Computed values

Formula	Symmetry	Theory	Remark	Formation energy [eV/atom]
TaV2W2Mo	Amm2	DFT-HSE06	-	-0.08
Pb2HgSSe2	Imm2	DFT (LDA)	-	-0.38
PtCuAl2	I4/mmm	DFT-HSE06	doubtful: it includes the strain energy of another functional's geometry	-0.76
ZrHfNi2Ge4	P4mm	MACE-MPA-0 (machine-learned potential)	-	-0.56
Sc2SnSe5	P-1	r²SCAN+D3(BJ)	-	-1.25
Ga2Al2As3Sb	C2	rev-vdW-DF2	-	-0.34
CaAg2La	Fm-3m	PET-OMAD-S (machine-learned potential)	-	-0.29
VIrGe	F-43m	PET-OMat-S (machine-learned potential)	-	-0.44